Computed values

Y2AlFeI2 (space group Cm) / r2SCAN+D3(BJ) / total magnetic moment per atom 0.21 Bohr magnetons per atom
orthorhombic Rb₂PdF₃Cl (space group Amm2) / DFT-HSE06 / formation energy per atom -2.12 eV/atom
TaPt2Pd (space group Pmmn), (100) surface, 13.6 Å film / PET-OMAD-S (machine-learned potential) / surface energy σ 2.04 J/m2
tetragonal Al₂SbBi (space group I4̄2d) / r2SCAN+rVV10 / formation energy per atom -0.10 eV/atom
Hf2N2O (space group P21/m), As substituting for N (4-fold site), 1 in 16 / DFT-HSE06 / computed widest band gap in the vicinity of the Fermi level 2.134 eV / computed gap between the highest occupied and lowest unoccupied levels 2.134 eV
tetragonal PtPd₂Ni₉ (space group P4/mmm), Ga substituting for Pt, 1 in 4 / PET-OMat-S (machine-learned potential) / substitution energy E_sub -0.72 eV
hexagonal ordered ZrPtGa₀.₅Al₀.₅ (space group P6̄m2), Ge substituting for Ga, 1 in 6 / PET-OMat-S (machine-learned potential) / substitution energy E_sub 0.17 eV
monoclinic BaC₂ (space group C2/c), Y substituting for Ba, 1 in 8 / DFT-HSE06 (remark: doubtful: the cell isn't fully relaxed) / substitution energy E_sub -0.23 eV
cubic HfWCr₄ (space group F4̄3m), Cu substituting for Cr, 1 in 16 / DFT-HSE06 / substitution energy E_sub -0.10 eV
monoclinic InGaNAs (space group Cm), P substituting for N (next to 1 Ga and 3 In), 1 in 8 / DFT-HSE06 / DOS near EF (about ±0.4 eV) 0.080 states/eV per atom
tetragonal ordered GaP₀.₇₅As₀.₂₅ (space group I4̄2m) / DFT-r2SCAN / a 5.507 angstrom / c 10.99 angstrom
(010)-oriented orthorhombic MnNi₅ surface (space group Cmmm), 20.9 Å film / HSEsol / computed band gap 0.00 eV
tetragonal VSiTe (space group P4/nmm) / PET-MAD-S 1.6 (machine-learned potential) (remark: doubtful: it includes the strain energy of another functional's geometry) / formation energy per atom -0.38 eV/atom
monoclinic Pt₂Cu (space group C2/m) / DFT-r2SCAN / DOS near EF (about ±0.4 eV) 0.784 states/eV per atom
monoclinic ordered Hf₀.₂₅Zr₀.₇₅Se₀.₂₅Te₁.₇₅ (space group Pm), neutral vacant Te site (site 2 of 7), 24-atom cell, from the pure elements / HSE06+D3(BJ) (remark: doubtful: it includes the strain energy of another functional's geometry) / formation energy E_f 3.71 eV
tetragonal TaPt₆Ga (space group P4/mmm), neutral vacant Ta site, 32-atom cell / r2SCAN+SOC / DOS near EF (about ±0.4 eV) 0.514 states/eV per atom
(112̄0)-oriented trigonal Cd₂HgSSe₂ surface (space group P3m1), 8.5 Å film / DFT-PBEsol / computed band gap 1.12 eV
tetragonal Y₂Ni₄GaGe₃ (space group P4̄m2) / r2SCAN+rVV10 / cell volume per atom 15.6 Å^3/atom
Ba4SiGe (space group R-3m), (11-20) surface, 5.5 Å film / DFT-HSE06 / computed minimum direct energy gap 0.493 eV
Ba2CdAsBi (space group Cmc21), (110) surface, 4.6 Å film / DFT-r2SCAN / surface energy σ 0.50 J/m2
Ca2ZnGa6 (space group C2/m) / DFT-HSE06 / DOS near EF (about ±0.2 eV) 0.275 states/eV per atom
hexagonal Ni₂PTe₂ (space group P6₃/mmc), Pt substituting for Ni, 1 in 12 / r2SCAN-L (remark: doubtful: it includes the strain energy of another functional's geometry) / substitution energy E_sub 0.04 eV
triclinic K₂LiBO₃ (space group P1) / DFT-HSE06 / computed widest band gap in the vicinity of the Fermi level 5.388 eV / computed gap between the highest occupied and lowest unoccupied levels 5.388 eV
trigonal Sr₅Ta₄O₁₅ (space group P3̄m1) / MACE-MPA-0 (machine-learned potential) / cell volume per atom 13.8 Å^3/atom
AuCoF6, sheet / DFT-r2SCAN / ionization potential (IP) 8.72 eV
hexagonal Mg₃RuRh₂Sn₃ (space group P6̄2m) / PET-OMat-S (machine-learned potential) / bulk modulus B0 101 GPa
hexagonal InGaO3 (space group P63/mmc), Y substituting for In, 1 in 6 / DFT-PBEsol / computed widest band gap in the vicinity of the Fermi level 1.730 eV / computed gap between the highest occupied and lowest unoccupied levels 1.730 eV [experiment: undoped InGaO3 (β-Ga2O3 type, C2/m): band gap = 3.3 eV (approximate)]
triclinic Rb₂NbVO₂I₈ (space group P1̄) / SCAN+rVV10 / total magnetic moment per atom 0.05 Bohr magnetons per atom
(100)-oriented tetragonal Ag₂ZnSiO₄ surface (space group I4̄), 9.9 Å film / DFT (LDA) / electron affinity 5.59 eV
tetragonal ordered Zr₀.₅Ti₀.₅Pd₇ (space group P4/mmm), neutral vacant Pd site (site 5 of 5), 32-atom cell / DFT-r2SCAN / average outward relaxation of the first-neighbor shell around the defect -0.043 angstrom / maximum atomic displacement in the host lattice 0.089 angstrom
(112̄0)-oriented rhombohedral SmTlSe₂ surface (space group R3̄m), 4.2 Å film / mBEEF / ionization potential (IP) 5.18 eV
(112̄0)-oriented hexagonal Sc₂NS surface (space group P6₃/mmc), 5.0 Å film / DFT-r2SCAN / surface energy σ 1.77 J/m2